First-principles data

[PBEsol] Mn5Si3-type Zr5Si3 (10-12) surface: work function = 3.84 eV
[r²SCAN] hcp yttrium (20-21) surface: work function = 3.12 eV [measured: Y (hcp, P63/mmc): work function 3.1 eV (polycrystal)]